First-principles data

a (010)-oriented TlTaSe3 surface [Pnma, #62] (3.6-Å-thick slab) was studied in PET-MAD-S 1.6 (machine-learned potential), where its specific surface energy equals 0.2 J m-2.
Co3NiSe4S4 [C2/m] was studied in HSE, where its calculated energy gap equals 0.0 eV.
Within r²SCAN, a (100)-oriented V4Ru4Ir5 surface [I4/m, #87] (9.7-Å-thick slab) is found to have a density of states within about 0.2 eV of the Fermi energy of 0.964 states/eV per atom.
Nb2WMo [P4/mmm, #123] was studied in GGA-PBEsol, where its Debye temperature from elastic constants equals 356.2 K.
Neutral S on the Mo site (next to 3 S and 3 Se) in WMo2S3Se3 [P3m1, #156] (36-atom host supercell) was studied in r2SCAN+D3(BJ)-ATM (remark: doubtful: the moment doesn't fit the electron count, so bands are partly filled on this k-mesh), where its total spin magnetic moment of the cell equals 0.501 μ_B and its highest spin magnetic moment among all atomic sites equals 0.099 μ_B.
A Sb dopant on a Te site (site 1 of 3) in MgZn4Te5 [I-4m2, #119] (on 1 of 25 sublattice sites) was studied in r2SCAN+D3(BJ)-ATM, where its calculated width of the largest electronic gap close to EF equals 1.877 eV and its calculated energy gap between occupied and unoccupied states equals 0.000 eV.
Mg2RuPt9 [P4/mmm] was studied in GGA-PBEsol, where its density of states within about 0.4 eV of the Fermi energy equals 0.961 states/eV per atom.
TaWCo4 [P63mc] was studied in GGA-PBEsol, where its volume equals 12 Å3/atom.
A neutral Ba vacancy (12-fold site) in Ba2CaAu [R3m, #160] (28-atom cell, chemical potentials of the pure elements) was studied in MACE-MPA-0 (machine-learned potential), where its defect formation energy equals 0.7 eV.
Within r2SCAN+rVV10, I substituting for S (site 2 of 3) in Cu3PS4 [Pmn21] (3.12% I) is found to have a total spin magnetic moment of the cell of 1 μ_B and a highest spin magnetic moment among all atomic sites of 0.209 μ_B.
ScRuPtSn [I-4m2, #119] was studied in GGA-PBEsol, where its volume equals 16 Å3/atom.
Within SCAN+rVV10, Pd14ZnAs [Amm2] is found to have a density of states within about 0.4 eV of the Fermi energy of 1.052 states/eV per atom.